{"formula": "La2MnPd3Ge4", "sg": "P-4m2", "xc": "r²SCAN", "logarithmic volume derivative of the magnetic moment": 0.42, "bulk modulus under hydrostatic loading [GPa]": 107}
{"formula": "La12In3Bi", "sg": "P4/mmm", "xc": "r²SCAN", "logarithmic volume derivative of the magnetic moment": 8.30, "bulk modulus under hydrostatic loading [GPa]": 37.8}
{"formula": "CrNiAl2", "sg": "P4/mmm", "xc": "r²SCAN", "logarithmic volume derivative of the magnetic moment": 1.94, "bulk modulus under hydrostatic loading [GPa]": 125}
{"formula": "TaV2Fe3", "sg": "P4/mmm", "xc": "r²SCAN", "logarithmic volume derivative of the magnetic moment": 2.76, "bulk modulus under hydrostatic loading [GPa]": 141}
{"formula": "cubic Laves phase LuCo2", "sg": "Fd-3m", "xc": "r²SCAN", "logarithmic volume derivative of the magnetic moment": 1.33, "bulk modulus under hydrostatic loading [GPa]": 128}
{"formula": "Sc4FeIr3", "sg": "I4/mmm", "xc": "r²SCAN", "logarithmic volume derivative of the magnetic moment": 1.10, "bulk modulus under hydrostatic loading [GPa]": 154}
{"formula": "Zr6MnFe5", "sg": "Immm", "xc": "r²SCAN", "logarithmic volume derivative of the magnetic moment": 1.96, "bulk modulus under hydrostatic loading [GPa]": 102}
{"formula": "Zr2AuZn", "sg": "I4/mmm", "xc": "r²SCAN", "logarithmic volume derivative of the magnetic moment": 3.93, "bulk modulus under hydrostatic loading [GPa]": 111}